With DFT-HSE06, we obtain for hexagonal barium zinc germanate (BaZnGeO$_{4}$) (space group P6$_{3}$) a V/N of 16.0 A^3/atom.